Calculated properties

ZrAs2O6F2 (space group #164) was studied in SevenNet-0+D3(BJ) (machine-learned potential), where its V/N equals 15.7 Å^3/atom.

MgCdZn4Se6 (space group #156) (-2.25% [1-100] uniaxial strain, lateral dimensions fixed) was studied in GLLB-SC, where its electron effective mass equals 0.13 m_0.

Au4In (space group #74) was studied in HSE06, where its heat of formation equals -0.10 eV per atom.

Mg2CdI6 (space group #12) (under 2 GPa) was studied in rev-vdW-DF2 (remark: doubtful), where its harmonic mean of the directional hole effective masses equals 0.850 m_0.

Within r2SCAN+rVV10, Hf3SSe2Te3 (space group #156) (-0.8% (0001) biaxial strain) is found to have a V/N of 27.1 Å^3/atom.

Ir2CoNiAl4 (space group #99) was studied in r2SCAN, where its V/N equals 12.6 Å^3/atom.

MoBO4 (space group I-4) was studied in r2SCAN, where its V/N equals 14.1 Å^3/atom.

MgMn2Hg2Te5 (space group #44) was studied in PBEsol+DMFT, where its largest paramagnetic-state d-shell local moment at long times equals 4.818 Bohr magnetons and its highest instantaneous on-site magnetic moment of the d electrons equals 4.837 Bohr magnetons.